Computed values

## Mn8N (P42/mnm)
r2SCAN results
magnetic moment per atom: 0.0 μB/atom

## monoclinic PaCeRb2Te4 (P2/m)
r2SCAN+rVV10 results
magnetic moment per atom: 0.4 μB/atom

## orthorhombic cobaltous carbonate (Cmcm)
r2SCAN+U results
magnetic moment per atom: 0.0 μB/atom

## MnAmSe3 (Cmcm)
r2SCAN results
magnetic moment per atom: 2.0 μB/atom

## monoclinic SnMnKI5 (C2/c)
r2SCAN+U+rVV10 results
magnetic moment per atom: 0.0 μB/atom

## tetragonal Ni15MnSb4 (P4/mmm)
r2SCAN results
magnetic moment per atom: 0.3 μB/atom

## Ta2VB6 (P6/mmm)
r2SCAN results
magnetic moment per atom: 0.0 μB/atom

## trigonal NaK6F8 (P-31m)
r2SCAN results
magnetic moment per atom: 0.1 μB/atom

## monoclinic PdAgCaF6 (C2/c)
r2SCAN results
magnetic moment per atom: 0.0 μB/atom

## monoclinic CoLi2F4 (C2/m)
r2SCAN+U results
magnetic moment per atom: 0.0 μB/atom

## monoclinic Al7Mg5O16 (P2/m)
r2SCAN results
magnetic moment per atom: 0.0 μB/atom

## rhombohedral NpRbPo2 (R-3m)
r2SCAN+rVV10 results
magnetic moment per atom: 0.0 μB/atom